Formula & Space group & Method & Result \\
\hline
Hf$_{2}$InTi & P4/mmm & DFT-r2SCAN & magnitude of the Ti spin magnetic moment with spin-orbit coupling 1.39 μ_B \\
Ce$_{2}$NOTe & I$\bar{4}$m2 & DFT-r2SCAN & magnitude of the Ce spin magnetic moment with spin-orbit coupling 0.49 μ_B \\
Ti6CrSn2 & P-62m & DFT-r2SCAN & magnitude of the Cr spin magnetic moment with spin-orbit coupling 2.06 μ_B \\
Na3Ce2HfS6 & C2/m & DFT-r2SCAN & magnitude of the Ce spin magnetic moment with spin-orbit coupling 1.01 μ_B \\
CaEuCu2Sb2 & P-3m1, no. 164 & DFT-r2SCAN & magnitude of the Eu spin magnetic moment with spin-orbit coupling 6.85 μ_B; total m$_{s}$ (with SOC) 7.02 μB per formula unit \\
CuO$_{5}$PuSr & C2/c & r²SCAN+U & magnitude of the Cu spin magnetic moment with spin-orbit coupling 0.52 μ_B; magnitude of the Pu spin magnetic moment with spin-orbit coupling 1.81 μ_B \\
Br$_{6}$NaPuRb$_{2}$ & P2$_{1}$/c & r²SCAN+rVV10 & magnitude of the Pu spin magnetic moment with spin-orbit coupling 4.64 μ_B; total m$_{s}$ (with SOC) 4.86 μB per formula unit \\
Cl$_{6}$PuV & C2/m & r²SCAN+U+rVV10 & magnitude of the Pu spin magnetic moment with spin-orbit coupling 4.19 μ_B; magnitude of the V spin magnetic moment with spin-orbit coupling 2.09 μ_B; total m$_{s}$ (with SOC) 6.85 μB per formula unit \\
CuEuOTe & P4/nmm & DFT-r2SCAN & magnitude of the Eu spin magnetic moment with spin-orbit coupling 6.19 μ_B \\
MnPd$_{6}$Sb & P4/mmm & DFT-r2SCAN & magnitude of the Mn spin magnetic moment with spin-orbit coupling 4.26 μ_B \\
Cl$_{6}$Co$_{2}$NaTl & C2/c & r²SCAN+U+rVV10 & magnitude of the Co spin magnetic moment with spin-orbit coupling 2.56 μ_B \\
AmK$_{3}$O$_{6}$Sr$_{2}$ & C2/m & DFT-r2SCAN & magnitude of the Am spin magnetic moment with spin-orbit coupling 3.86 μ_B; total m$_{s}$ (with SOC) 3.87 μB per formula unit \\
AgFeSn$_{4}$ & I4/mcm & DFT-r2SCAN & magnitude of the Fe spin magnetic moment with spin-orbit coupling 2.54 μ_B \\
Cs$_{3}$F$_{9}$K$_{2}$Pu & P$\bar{3}$m1 & r²SCAN+U & magnitude of the Pu spin magnetic moment with spin-orbit coupling 3.34 μ_B; total m$_{s}$ (with SOC) 3.84 μB per formula unit \\
AmNaS$_{2}$ & R$\bar{3}$m & DFT-r2SCAN & magnitude of the Am spin magnetic moment with spin-orbit coupling 5.67 μ_B; total m$_{s}$ (with SOC) 5.84 μB per formula unit \\
YFePoO6 & P-31c & r²SCAN+U & magnitude of the Fe spin magnetic moment with spin-orbit coupling 4.02 μ_B \\
Pb$_{3}$Pd$_{2}$RhY$_{2}$Yb & Amm2 & DFT-r2SCAN & magnitude of the Yb spin magnetic moment with spin-orbit coupling 0.18 μ_B \\
CuO$_{8}$P$_{2}$Pb$_{2}$ & C2/m & r²SCAN+U & magnitude of the Cu spin magnetic moment with spin-orbit coupling 0.72 μ_B \\
O$_{8}$PuSr$_{6}$ & Fm$\bar{3}$m & r²SCAN+U & magnitude of the Pu spin magnetic moment with spin-orbit coupling 3.40 μ_B; total m$_{s}$ (with SOC) 3.85 μB per formula unit \\
Pd$_{3}$Pt$_{3}$Zn & P6$_{3}$/m & DFT-r2SCAN & magnitude of the Pd spin magnetic moment with spin-orbit coupling 0.00 μ_B; magnitude of the Pt spin magnetic moment with spin-orbit coupling 0.00 μ_B; total m$_{s}$ (with SOC) 0.00 μB per formula unit \\
CrMo$_{6}$W$_{5}$ & Immm & DFT-r2SCAN & magnitude of the Mo spin magnetic moment with spin-orbit coupling 0.19 μ_B; magnitude of the Cr spin magnetic moment with spin-orbit coupling 1.14 μ_B; total m$_{s}$ (with SOC) 0.29 μB per formula unit \\
CoCrI$_{6}$ & C2/c & r²SCAN+U+rVV10 & magnitude of the Co spin magnetic moment with spin-orbit coupling 2.55 μ_B; magnitude of the Cr spin magnetic moment with spin-orbit coupling 3.16 μ_B; total m$_{s}$ (with SOC) 5.46 μB per formula unit \\
NaCl-type BiNp & - & r²SCAN+rVV10 & magnitude of the Np spin magnetic moment with spin-orbit coupling 3.70 μ_B; total m$_{s}$ (with SOC) 3.87 μB per formula unit \\
Co$_{4}$Ir$_{3}$Ni & C2/m & DFT-r2SCAN & magnitude of the Co spin magnetic moment with spin-orbit coupling 2.14 μ_B; magnitude of the Ni spin magnetic moment with spin-orbit coupling 0.80 μ_B; magnitude of the Ir spin magnetic moment with spin-orbit coupling 0.72 μ_B; total m$_{s}$ (with SOC) 11.12 μB per formula unit \\
Fr$_{3}$MoS$_{4}$ & Pmmn & r²SCAN+rVV10 & magnitude of the Mo spin magnetic moment with spin-orbit coupling 0.57 μ_B; total m$_{s}$ (with SOC) 1.00 μB per formula unit \\
LaNi$_{2}$Pt$_{3}$ & P6/mmm & DFT-r2SCAN & magnitude of the Ni spin magnetic moment with spin-orbit coupling 0.00 μ_B \\
NiIrAu & P4/nmm & DFT-r2SCAN & magnitude of the Ni spin magnetic moment with spin-orbit coupling 0.67 μ_B; magnitude of the Ir spin magnetic moment with spin-orbit coupling 0.29 μ_B \\
Gd$_{2}$NiPt$_{2}$Sn$_{3}$Y & Amm2 & DFT-r2SCAN & magnitude of the Gd spin magnetic moment with spin-orbit coupling 7.05 μ_B \\
Mn3Te4 & C2/m & DFT-r2SCAN & magnitude of the Mn spin magnetic moment with spin-orbit coupling 4.27 μ_B; total m$_{s}$ (with SOC) 13.04 μB per formula unit \\
Tl2Ag2NpS4 & C2/m & DFT-r2SCAN & magnitude of the Np spin magnetic moment with spin-orbit coupling 2.82 μ_B; total m$_{s}$ (with SOC) 2.86 μB per formula unit \\
Cl$_{6}$GaKU & P$\bar{3}$1c & r²SCAN+U & magnitude of the U spin magnetic moment with spin-orbit coupling 1.78 μ_B; total m$_{s}$ (with SOC) 1.90 μB per formula unit \\
CeUCu2As2O2 & P4mm & DFT-r2SCAN & magnitude of the Ce spin magnetic moment with spin-orbit coupling 0.46 μ_B; magnitude of the U spin magnetic moment with spin-orbit coupling 1.51 μ_B; total m$_{s}$ (with SOC) 2.09 μB per formula unit \\